When BaSr14Mg in Amm2 is calculated with DFT-r2SCAN, the Sr–Mg nearest-neighbor distance is 4.12 Å, the Sr–Sr nearest-neighbor distance is 4.16 Å and the Ba–Sr nearest-neighbor distance is 4.18 Å. We ran DFT-r2SCAN on K3NaBe2F8 in P-3m1 and found that its Be–F nearest-neighbor distance is 1.51 Å, its Na–F nearest-neighbor distance is 2.23 Å and its K–F nearest-neighbor distance is 2.51 Å. We ran DFT-r2SCAN on SrPdCuP2 in I-4m2 and found that its P–P nearest-neighbor distance is 2.29 Å, its Cu–P nearest-neighbor distance is 2.47 Å, its Pd–P nearest-neighbor distance is 2.47 Å and its Sr–P nearest-neighbor distance is 3.16 Å. We ran DFT-r2SCAN on Ti5Ni4Ru in P4/mmm and found that its Ti–Ni nearest-neighbor distance is 2.57 Å and its Ti–Ru nearest-neighbor distance is 2.63 Å. When La5IrS4 in I4/mmm is calculated with r2SCAN+rVV10, the La–Ir nearest-neighbor distance is 2.84 Å and the La–S nearest-neighbor distance is 2.94 Å. We ran DFT-r2SCAN on CoIr2 in Immm and found that its Ir–Ir nearest-neighbor distance is 2.61 Å and its Co–Ir nearest-neighbor distance is 2.64 Å. When HAsO2 in Pna2_1 is calculated with r2SCAN+rVV10, the H–O nearest-neighbor distance is 0.99 Å and the As–O nearest-neighbor distance is 1.79 Å. We ran r2SCAN+rVV10 on K2TlBiCl6 in R3 and found that its Bi–Cl nearest-neighbor distance is 2.71 Å, its K–Cl nearest-neighbor distance is 3.08 Å and its Tl–Cl nearest-neighbor distance is 3.08 Å.